We ran RPBE//r²SCAN+rVV10 on the etch step (*N)SnF3 + HF(g) + H2O(g) → *NH + H2O(g) + SnF4(g) (HF breaking the last Sn-N back bond, with H2O as the proton's relay; once the site has reacted with 2 HF; Sn in place of the reacting Si atom; the site also has a dative bond to *NH; the site also has a dative bond to *NH2) on β-Si3N4(0001) slab capped with 6.0 NH2/nm² and 6.0 NH/nm² (1.50 nm² cell) (remark: not checked against measurements) and found that its coadsorption energy E_coads of both reactant molecules (negative = bound) is -0.73 eV, its reaction energy from separated reactants to separated products is -0.25 eV, its reaction energy ΔE at the most favourable site found (isolated reactants to isolated products) is -0.32 eV, its ΔE (separated reactants → adsorbed products) is -1.39 eV and its ΔE_des for removal of both gas-phase products is 1.13 eV.